Simulation summary

r²SCAN run on TlScTe₂ (No. 166), (101̄4) face finished: surface energy = 0.27 J/m2
r²SCAN run on NaTlS (Pnma), (100) surface finished: surface energy = 0.24 J/m2
LDA run on barium nickelate (No. 185), (213̄0) face, spin polarization neglected (remark: may be polar) finished: surface energy = 0.92 J/m2
r²SCAN run on Li₁₄Mg₄Cd₂ZnSi₇Te₂₈ (No. 8), (201̄) face (remark: perhaps lowered by a distortion) finished: surface energy = 0.28 J/m2
r²SCAN run on K3Pb5ThF17 (P1), (11-2) surface finished: surface energy = 0.35 J/m2
r²SCAN run on SiBCP (No. 156), (0001) face (remark: may be polar) finished: surface energy = 2.75 J/m2
r²SCAN run on BeGeP₂ (No. 51), (102) face finished: surface energy = 0.89 J/m2
r2SCAN+rVV10 run on NdHf₃S₆ (No. 141), (110) face finished: surface energy = 0.70 J/m2
r²SCAN run on lanthanum stannate (No. 227), (111) face (remark: may be polar) finished: surface energy = 1.50 J/m2
r²SCAN run on Cu₁₅Zn₈GeS₂₄ (No. 156), (101̄2) face finished: surface energy = 0.56 J/m2
r²SCAN run on La4Ti3O12 (R32), (0001) surface (remark: may be polar) finished: surface energy = 1.28 J/m2
r2SCAN+U run on TiNb₂V₂O₆ (No. 63), (010) face finished: surface energy = 1.79 J/m2